Formula  Symmetry  Theory  Result
WCoPtNi  P$\bar{1}$  PBEsol+DMFT  largest long-lived d-shell local moment in the paramagnetic state 0.248 μ_B; maximum instantaneous local moment of a d shell 1.484 μ_B; mass enhancement m*/m 1.216
AuCu$_{2}$Zn  P4/mmm  rMS-RPBEl  N(E) within ~0.2 eV of E$_{F}$ 0.302 states/eV per atom; mean magnitude of the group velocity on the Fermi surface 9.126 10⁵ m/s
Ta$_{2}$WN$_{3}$  Amm2  DFT-r2SCAN  lattice parameter along the a axis 2.879 Å; lattice constant b 2.910 Å; cell parameter along the c axis 15.13 Å; D$_{calc}$ 15.40 g/cc; ⟨d$_{NN}$⟩ 2.209 Å
Pt$_{3}$InSb  P$\bar{6}$m2  DFT-r2SCAN  formation energy -0.29 eV/atom